Task: estimate the the Bethe-Salpeter equation (on r2SCAN's bands, from HSE06's gap) result for orthorhombic Sr2SiS3F2 [Pnma] (gap: HSE06).
Answer: energy of the lowest optically active exciton (with E_g from HSE06) 4.01 eV

Task: estimate the the Bethe-Salpeter equation (on r2SCAN's bands, from HSE06's gap) result for Li3N [P6/mmm] (gap: HSE06).
Answer: energy of the lowest optically active exciton (with E_g from HSE06) 2.05 eV

Task: estimate the the Bethe-Salpeter equation (on r2SCAN's bands, from HSE06's gap) result for Ba2Ti2SiO8 [Pc] (gap: HSE06).
Answer: energy of the lowest optically active exciton (with E_g from HSE06) 4.11 eV

Task: estimate the the Bethe-Salpeter equation (on r2SCAN's bands, from HSE06's gap) result for CaWO4 [I41/a] (gap: HSE06).
Answer: energy of the lowest optically active exciton (with E_g from HSE06) 4.47 eV

Q: What does the Bethe-Salpeter equation (on r2SCAN's bands, from HSE06's gap) give for triclinic (BrCl)2(BrF3) [P1] (gap: HSE06)?
A: The energy of the lowest optically active exciton (with E_g from HSE06) is 1.72 eV.

Task: estimate the the Bethe-Salpeter equation (on r2SCAN's bands, from HSE06's gap) result for monoclinic ordered K2Hf0.5Ti0.5O3 [Cm] (gap: HSE06).
Answer: energy of the lowest optically active exciton (with E_g from HSE06) 3.57 eV

Q: What does the Bethe-Salpeter equation (on r2SCAN's bands, from HSE06's gap) give for monoclinic SnNbCl7 [Cm] (gap: HSE06)?
A: The energy of the lowest optically active exciton (with E_g from HSE06) is 1.21 eV.

Q: What does the Bethe-Salpeter equation (on r2SCAN's bands, from HSE06's gap) give for rhombohedral Mg2ScTaO6 [R3] (gap: HSE06)?
A: The energy of the lowest optically active exciton (with E_g from HSE06) is 5.03 eV.

Q: What does the Bethe-Salpeter equation (on r2SCAN's bands, from HSE06's gap) give for orthorhombic W2O5Cl2 [Fmm2] (gap: HSE06)?
A: The energy of the lowest optically active exciton (with E_g from HSE06) is 2.96 eV.

Q: What does the Bethe-Salpeter equation (on r2SCAN's bands, from HSE06's gap) give for beta-lithium alanate (gap: HSE06)?
A: The energy of the lowest optically active exciton (with E_g from HSE06) is 4.81 eV.

Q: What does the Bethe-Salpeter equation (on r2SCAN's bands, from HSE06's gap) give for trigonal MgBr2 (magnesium dibromide) [P-3m1] (gap: HSE06)?
A: The energy of the lowest optically active exciton (with E_g from HSE06) is 5.18 eV.

Q: What does the Bethe-Salpeter equation (on r2SCAN's bands, from HSE06's gap) give for Ba2MgMoO6 [Fm-3m] (gap: HSE06)?
A: The energy of the lowest optically active exciton (with E_g from HSE06) is 3.11 eV.

Q: What does the Bethe-Salpeter equation (on r2SCAN's bands, from HSE06's gap) give for tetragonal CsClF [I4/mmm] (gap: HSE06)?
A: The energy of the lowest optically active exciton (with E_g from HSE06) is 3.46 eV.

Task: estimate the the Bethe-Salpeter equation (on r2SCAN's bands, from HSE06's gap) result for NaCl-type baria (gap: HSE06).
Answer: energy of the lowest optically active exciton (with E_g from HSE06) 3.17 eV

Task: estimate the the Bethe-Salpeter equation (on r2SCAN's bands, from HSE06's gap) result for cubic Sr3WO4F4 [P-43m] (gap: HSE06).
Answer: energy of the lowest optically active exciton (with E_g from HSE06) 4.11 eV